DFT results

Calculations on a Cu_i center in ordered In0.75Al0.25As (P-43m) (ordered phase of the alloy, optimal growth conditions for incorporation, Cu chemical potential 0 eV relative to its elemental reference) with r2SCAN+rVV10 with HSE06 band edges (remark: a lower state may be missing; not checked against measurements) yield a defect formation energy ΔHD,q (q = +1, EF = EV) of 0.45 eV and a formation energy (EF = Eg/2) of 0.97 eV.

With RPBE ΔSCF on r2SCAN+rVV10 geometries, we obtain for a surface Ru atom (bonded to 6 Al and 4 Ru, and to P of the adsorbate; level with the adsorbate-free surface's top heavy atom; one of 2 alike) beside reacted PCl3 (split into P (on Al and Ru) and 3 × Cl (on Al and Ru)) on bare RuAl(110) (coverage 1.00 per nm²) (remark: its lab check passed, but had no case like this; other products may be lower) a XPS chemical shift of Ru 3d5/2 from the substrate component of 0.33 eV.

With transition-state theory on r2SCAN+rVV10, we obtain for the reaction Hf-O + H2 → Hf-H + H-O of one molecule with one Hf-O bond in HfO2 in non-crystalline form (at one representative 2 Å Hf–O bond, attacked Hf coordinated by 5 O, leaving O by 4 Hf at 102°, 108° and 123° to that bond) (remark: not checked against measurements; a learned potential made the glass; other bonds change too; may be several orders of magnitude too high; the search is unsure in glasses with a metal; rough, as the saddle's unstable mode wasn't resolved; the attacked bond doesn't fully break; a higher saddle may lie on the way; no tunnelling or back reaction) a log10 per-bond rate (s⁻¹, equilibrated with 1 bar of gas, 25 °C) of -29.6.

With ωB97M-V//r2SCAN+rVV10 with a CCSD(T) cluster correction, we obtain for the ligand transfer F* + AlCl(CH3)2 → CH3* + AlFCl(CH3), which hands CH3 to a top Si atom (originally bonded to 3 O and 1 F) on amorphous SiO2 with 4.1 F per nm² (1.45 nm² cell) (remark: r2SCAN+rVV10 missed its lab check on barriers; a higher saddle may lie on the way; one patch of a glass that a learned potential made) an activation barrier relative to the adsorbed state of 1.39 eV, a ΔETS (relative to the separated reactants) of 0.62 eV, an activation energy of the reverse reaction, measured from the adsorbed products of 1.88 eV and a largest cumulative energy rise from any state to a later one on the reaction and desorption pathway of 1.39 eV.